* tetragonal BeCdSi2P4 [I-4, tetragonal], Cr substitutional on Cd (Cr(Cd)): r2SCAN with HSE06 band edges charge-state transition level (+/2+) referenced to the VBM 0.11 eV, charge-state transition level (+/2+) under the CBM 1.95 eV, charge-state transition level (0/+) referenced to the VBM 0.71 eV, charge-state transition level (0/+) under the CBM 1.34 eV, charge-state transition level (-/0) referenced to the VBM 1.39 eV, charge-state transition level (-/0) under the CBM 0.67 eV
* tetragonal Cu2GaBS4 [I-4, tetragonal], F substitutional on S (F(S)), in the growth that favours it most: r2SCAN with HSE06 band edges (remark: further charges may be stable) formation energy with the Fermi level at midgap 2.00 eV
* GaAl2Sb3 [Cc], Mg on Ga's site, in the growth that favours it most: r2SCAN+rVV10 with HSE06 band edges formation energy E_f of the defect with charge 0 for a Fermi level at the top of the valence band 0.95 eV, formation energy E_f of the defect with charge -1 for a Fermi level at the top of the valence band 0.98 eV
* Ta3As [C2/c], (001) surface, ending in Ta over Ta and Ta: r2SCAN outward relaxation of surface Ta atoms relative to the slab center -0.38 angstrom
* tetragonal DyPS4 [I41/acd, tetragonal], O substitutional on S (O(S)), site 32g at 0.07 0.0 0.84, in the growth that favours it most: r2SCAN with HSE06 band edges formation energy E_f of the defect with charge 0 for a Fermi level at the top of the valence band 0.63 eV, formation energy E_f of the defect with charge -1 for a Fermi level at the top of the valence band 3.99 eV, formation energy E_f of the defect with charge -2 for a Fermi level at the top of the valence band 7.17 eV
* Be2GeSiAs4 [I-4]: r2SCAN enthalpy of formation -0.27 eV atom⁻¹
* tetragonal ordered Mg0.5Hg0.25Zn0.25Se(110) surface [I-42m, tetragonal], HgZnSe2 termination above Se, from the bulk band edges: r2SCAN+rVV10 E_vac − E_CBM 4.77 eV
* cubic ScRhZn4(100) surface [F-43m, cubic], 2 Zn termination above Sc and, on the other side, Rh termination above 2 Zn: r2SCAN surface energy averaged over both terminations 1.84 J/m², average tensile surface stress (τ11 + τ22)/2 1.9 N/m
* orthorhombic Cd2ZnSe2S [Cmc21, orthorhombic], N substitutional on S (N(S)): r2SCAN+rVV10 with HSE06 band edges (remark: further charges may be stable) number of unpaired electrons in the 0 charge state 1, number of unpaired electrons in the -1 charge state 0.00
* trigonal BaSr2O3(10-11) surface [P-3m1, trigonal], a half layer of Ba termination above O, from the bulk band edges: r2SCAN E_vac − E_CBM 0.15 eV
* SrGaAlS4 [P4/nbm], Al vacancy: r2SCAN with HSE06 band edges (remark: further charges may be stable) ZPL energy for electron capture by the +1 charge state 2.02 eV, relaxation energy for electron capture in charge state +1 1.57 eV, mean phonon energy of the q → q − 1 electron-capture transition with q = +1 29 meV, classical energy barrier to non-radiative electron capture by the defect in charge state +1 0.03 eV
* TiCrAs [P-62m], (10-10) surface, ending in Ti over As: r2SCAN direction-averaged surface stress (tensile positive) 1.4 N/m